Computed values

DFT-PBE gives Hf2PbSiO8 [P2] (keeping the SnHf2SiO8 lattice) (remark: doubtful) a hole mass (harmonic mean over directions) of 1.771 m_e.

revPBE+D3(BJ) gives SnGe3O8 [Cmmm] (+2.4% strain along the [010] axis, no transverse cell relaxation) a hole mass (harmonic mean over directions) of 1.525 m_e.

DFT-r2SCAN predicts that Zn2HgS3 [P3m1] (ε_biax = +1% in the (0001) plane, all other strains zero) has a hole mass (harmonic mean over directions) of 0.439 m_e, an energy relative to the unstrained cell of 1.869 meV/atom and a mean in-plane stress, positive in tension of 1.465 GPa.

DFT-PBEsol predicts that Zn3CdO4 [Cm] (remark: doubtful: the gap is so narrow that the bands may be inverted) has a hole mass (harmonic mean over directions) of 0.222 m_e.

DFT-r2SCAN gives Tl3AsO3 [R3m] a hole mass (harmonic mean over directions) of 1.027 m_e.

PBE+D3(BJ) predicts that MoWS4 [Pm] (ε_biax = +1% in the (001) plane, all other strains zero) has a hole mass (harmonic mean over directions) of 0.643 m_e, an energy relative to the unstrained cell of 2.920 meV/atom and a mean in-plane stress, positive in tension of 2.874 GPa.

GFN1-xTB (tight binding) predicts that GeSi5N8 [I-4] ((100) in-plane biaxial strain of +4.5%) (remark: doubtful) has a hole mass (harmonic mean over directions) of 2.344 m_e.

DFT-PBE gives Cd2MgSSe2 [Imm2] (remark: doubtful) a hole mass (harmonic mean over directions) of 0.328 m_e.

DFT-PBE gives quartz-type gallium(III) phosphate ((0001) in-plane biaxial strain of -1.5%) (remark: doubtful: the differences between the cells may be largely numerical noise or rounding) a hole mass (harmonic mean over directions) of 8.683 m_e.

BLYP+D3 gives CsCuCl3 [C2221] (+0.5% biaxial strain in the (001) plane) (remark: doubtful: the gap is so narrow that the bands may be inverted) a hole mass (harmonic mean over directions) of 2.070 m_e.

DFT (LDA) gives Al2GaInSb4 [Pmm2] a hole mass (harmonic mean over directions) of 0.102 m_e, a shear modulus (Hill average) of 29.98 GPa and a Young's modulus (Hill average) of 75.85 GPa.

LAK gives AlInO3 [P63/mmc] ((0001) in-plane biaxial strain of +1.5%) a hole mass (harmonic mean over directions) of 1.471 m_e, an energy relative to the unstrained cell of 4.258 meV/atom and a mean in-plane stress, positive in tension of 4.530 GPa.

optB86b-vdW gives HfTi3O8 [C2/m] (+1.5% uniaxial strain along [001]) a hole mass (harmonic mean over directions) of 3.436 m_e.

mBJ gives Al2LuYO6 [P-3m1] a hole mass (harmonic mean over directions) of 1.764 m_e.

WC gives Li4SiCO6 [C2] (remark: doubtful: it relaxed to a cell whose proportions differ from the given one's by over 8%) a hole mass (harmonic mean over directions) of 4.870 m_e.

rSCAN predicts that hafnium zirconate (HfZrO4) [Pc] has a hole mass (harmonic mean over directions) of 1.944 m_e.

DFT (LDA) gives LiBSiS4 [I-4] a hole mass (harmonic mean over directions) of 0.596 m_e.

optB88-vdW gives thallium hexachlorostannate (Tl2SnCl6) [Fm-3m] (remark: doubtful) a hole mass (harmonic mean over directions) of 1.585 m_e.

DFT-PBE gives GeSi2N4 [Pm] (ε_biax = -2.25% in the (010) plane, all other strains zero) a hole mass (harmonic mean over directions) of 1.134 m_e and a mean in-plane stress, positive in tension of -12.63 GPa.

DFT-PBEsol gives K3TeF [Pm-3m] ((001) in-plane biaxial strain of +2.4%) a hole mass (harmonic mean over directions) of 0.650 m_e, an energy relative to the unstrained cell of 4.445 meV/atom and a mean in-plane stress, positive in tension of 1.086 GPa.

DFT-PBEsol gives GeHf5N8 [F-43m] (remark: doubtful) a hole mass (harmonic mean over directions) of 0.642 m_e.

rev-vdW-DF2 predicts that realgar (arsenic(II) sulfide) (+1.8% shear, axes [010] and [001]) has a hole mass (harmonic mean over directions) of 1.187 m_e, an energy relative to the unstrained cell of 0.383 meV/atom and a shear stress of 0.256 GPa.

DFT-PBE gives SnZrCs4I12 [R-3m] (remark: doubtful) a hole mass (harmonic mean over directions) of 1.014 m_e.

optB88-vdW gives magnesium carbodiimide (MgCN2) [R-3m] a hole mass (harmonic mean over directions) of 1.286 m_e.